## Ag₂HgSiTe₃Se (Cm)
HSE06 with spin-orbit coupling where it matters, at 300 K results
density-of-states mass of the holes in HSE06: 0.35 mₑ

## Ag₂BeGeSe₄ (I4̄)
HSE06 with spin-orbit coupling where it matters, at 300 K results
density-of-states mass of the holes in HSE06: 0.67 mₑ

## BaLaCuTe3 (Pnma)
HSE06 with spin-orbit coupling where it matters, at 300 K results
density-of-states mass of the holes in HSE06: 0.63 mₑ

## Cd₂SnSiP₄ (I4̄)
HSE06 with spin-orbit coupling where it matters, at 300 K results
density-of-states mass of the holes in HSE06: 0.82 mₑ